First-principles data

## otherwise Cl-covered Si(001)-2×1, reaction SiCl4(g) → SiCl3* + Cl* (dissociative adsorption) at the two atoms of one dimer (bare Si and bare Si), 2.36 nm² cell
transition-state theory on RPBE//r2SCAN+rVV10 results
remark: r2SCAN+rVV10 missed its lab check on barriers
log10 of the rate of crossing the barrier in s⁻¹ (from the gas at 1 Torr, per free site, 400 °C): -7.6
log10 of the rate of crossing the barrier in s⁻¹ (from the gas at 1 Torr, per free site, 600 °C): -5.5
log10 of the rate of crossing the barrier in s⁻¹ (from the gas at 1 Torr, per free site, 800 °C): -4.1
log10 of the rate of crossing the barrier in s⁻¹ (from the gas at 1 Torr, per free site, 1000 °C): -3.1

## SiO2(101) (α-cristobalite, 4.9 F/nm²), etch step (*O)SiF3 + CHF3(g) → *OCHF2 + SiF4(g) (CHF3 breaking the last Si-O back bond; once the site has reacted with 2 HF), 1.63 nm² cell
transition-state theory on HSE06-D3(BJ)//r2SCAN+rVV10 with a CCSD(T) cluster correction results
remark: r2SCAN+rVV10 missed its lab check on barriers
log10 of the rate of crossing the barrier in s⁻¹ (from the gas at 1 Torr, per free site, 25 °C): -45.1
log10 of the rate of crossing the barrier in s⁻¹ (from the gas at 1 Torr, per free site, 250 °C): -25.4
log10 of the rate of crossing the barrier in s⁻¹ (from the gas at 1 Torr, per free site, 600 °C): -14.7
log10 of the rate constant of crossing the barrier in s⁻¹ (from the adsorbed state, 25 °C): -36.5
log10 of the rate constant of crossing the barrier in s⁻¹ (from the adsorbed state, 250 °C): -16.1